DFT-r2SCAN run on Au (space group Fm-3m), free-standing 0.71 nm thick (111) film, 3 atomic layers, with 6.8 N atoms/nm² adsorbed in an ordered layer on the top face (remark: the adsorbed layer is unstable against desorbing as molecules) finished: height of N above the film's highest atom = 0.92 Å, shortest distance from adsorbed N to Au = 2.02 Å
DFT-r2SCAN run on hexagonal molybdenum monophosphide (space group #187), free-standing (11-20) slab, 1.13 nm thick,, 7 atomic layers thick, top surface covered by an ordered nitrogen overlayer at 5.6 atoms nm⁻² (remark: magnetic here, unlike the bulk, perhaps spuriously) finished: height of N above the film's highest atom = 0.44 Å, shortest distance from adsorbed N to P = 1.75 Å, shortest distance from adsorbed N to Mo = 1.99 Å